First-principles data

crystal	symmetry	method	remark	result
Ni6ZnSb(21-30)	P-6m2	DFT-r2SCAN	-	surface energy γ 1.7 J/m^2
Gd2Ru3Al	P63/mmc	DFT-r2SCAN	-	theoretical energy band gap 0.0 eV
YSc2O4	Pm	DFT-r2SCAN	-	formation energy from the elements -3.6 eV atom⁻¹
BaCu2Te2	Pnma	DFT-r2SCAN	-	K0 52 GPa
Li3MgNi4O8	R-3m	DFT-r2SCAN	-	photon-energy span of the hyperbolic band 0.00 eV; C* 3; CIELAB L* 56; CIE a* 2; b* value 1; solar-weighted absorptance of a planar surface 76 %
TbVO3	Pnma	r²SCAN+U	4f levels left out	theoretical energy band gap 1.4 eV
K6MgO4	P63mc	r²SCAN+rVV10	-	average volume per atom 18 Å³/atom
Ti2Sn3	Cmce	DFT-r2SCAN	-	modulus of rigidity 52 GPa; Young's modulus (Y) 132 GPa